DFT results

r2SCAN+SOC gives C4H7NO5 (space group P212121) a valence spin splitting of 0.00 meV and a conduction spin splitting of 0.00 meV.

r2SCAN+SOC predicts that Bi3HfNbO9 (space group P21) has a valence spin splitting of 3 meV, a conduction spin splitting of 180 meV and a conduction spin splitting coefficient α of 0.92 eV Å.